formula, symmetry, case, functional, remark, result
Ac₂MgO₄, I4/mmm, "(100) face, 3.9 Å slab", HISS, -, electron affinity 1.19 eV
Sn₃Pb₄Te₇, P1̄, "neutral Oᵢ center, 28 atoms per supercell, pure elements as reference", r2SCAN, doubtful: it includes the strain energy of another functional's geometry, formation energy -0.39 eV
SnHgCu₂Se₂Te₂, C2, -, r2SCAN, -, lattice constant a 13.32 Å; lattice constant b 6.065 Å; lattice constant c 6.054 Å
In₂TaTi₃, P4/mmm, "Nb_Ta center, on 1 of 4 sublattice sites", r2SCAN+SOC, -, density of states within about 0.4 eV of the Fermi level 0.805 states/eV per atom
GaHf₂N, R3̄m, "(112̄0) face, 9.5 Å slab", PET-MAD-S 1.6 (machine-learned potential), -, surface energy 2.15 J/m2
Cu₃Ca₂O₅, Cmmm, -, r2SCAN, -, density of states within about 0.4 eV of the Fermi level 0.253 states/eV per atom
InSr₂KBr₆, R3, "neutral K_Sr center (site 2 of 2), 30 atoms per supercell, pure elements as reference", AM05, doubtful: it includes the strain energy of another functional's geometry, formation energy 2.52 eV
Ga₂BAs₂Sb, Imm2, -, HSE06, -, calculated band gap 1.29 eV
GaIn₂PSb₂, I4̄m2, "(100) face, 8.7 Å slab", mBEEF, doubtful: it includes the strain energy of another functional's geometry, surface energy 0.48 J/m2
NbTaTi₃, -, "(110) film, ca. 10 Å thick, in the ordered crystal's own setting", optB86b-vdW, -, work function 3.81 eV
PdLaP, P6₃/mmc, "(112̄0) face, 8.5 Å slab", r2SCAN+SOC, -, electron affinity 3.05 eV
In₂Ag₂Au₇, C2/m, "(110) face, 12.4 Å slab", PET-OMAD-S (machine-learned potential), "doubtful: the cells may differ in a second way, such as a distortion that only some of them made, so their differences needn't come from the stated change", surface energy 0.87 J/m2
PtKF₆, R3̄m, "(112̄0) face, 3.8 Å slab", HSE06, doubtful: it includes the strain energy of another functional's geometry, surface energy 0.04 J/m2
Mg₂K₂AsSb, P4mm, -, PBEsol, -, mean electron effective mass 0.16 m_e
CrNb₅CN₅, Pm, -, optB88-vdW, not the ground state, density of states within about 0.4 eV of the Fermi level 0.424 states/eV per atom; spin polarisation near the Fermi level 6.22 %; largest spin moment on one atom 2.779 μB
BiO₂, C2/c, "(001) face, 11.9 Å slab", vdW-DF2, -, work function 6.85 eV